Calculated properties

Ca2Bi10O17 [P1, triclinic] was studied in r2SCAN+rVV10, where its electron mass (at 11° from the normal to the ac plane) equals 0.83 m_e, its electron mass (at 2° from a) equals 2.3 m_e and its electron mass (at 4° from the normal to the ab plane) equals 6.8 m_e. As measured, HgS (β, F-43m) has an electron mass of 0.028 m_e. mercury sulfide [Pmmn, orthorhombic] was studied in r2SCAN+rVV10, where its electron mass (along a) equals 0.065 m_e, its electron mass (along c) equals 0.14 m_e and its electron mass (along b) equals 0.16 m_e. Within r2SCAN+rVV10, Rb3Ca2Br6F [I4/mmm, tetragonal] is found to have an electron mass (in the ab plane) of 0.39 m_e and an electron mass (along c) of 0.43 m_e. Within r2SCAN+U, Li3V2O2(PO4)2 [P-1, triclinic] is found to have an electron mass (at 4° from c) of 1.2 m_e, an electron mass (at 24° from the normal to the bc plane) of 5.6 m_e and an electron mass (at 15° from [1−10]) of 30 m_e.